Calculated properties

Task: estimate the r2SCAN with HSE06 band edges result for a ScGa/indium arsenide (001) Schottky contact (remark: this method failed its lab check).
Answer: n-type barrier height -0.63 eV and p-type barrier height 0.88 eV

Task: estimate the r2SCAN+rVV10 with HSE06 band edges result for tetragonal NbIr(101)/trigonal aluminum arsenate (01-12) (remark: this method failed a lab check: a barrier's change between two metals on one substrate).
Answer: n-type barrier height 1.25 eV and p-type barrier height 4.98 eV

Q: What does r2SCAN with HSE06 band edges give for a nickel disilicide/silicon(001) Schottky contact, with S segregated at the interface (remark: this method failed its lab check)?
A: The n-type barrier height is 0.05 eV and the p-type barrier height is 1.07 eV.

Task: estimate the r2SCAN with hybrid band edges result for amorphous Sc0.7Ti0.3O1.65 on 4H-SiC (remark: a learned potential made the glass; this method failed a lab check: barrier for electrons).
Answer: conduction band offset (Sc0.7Ti0.3O1.65 relative to 4H-SiC) -0.026 eV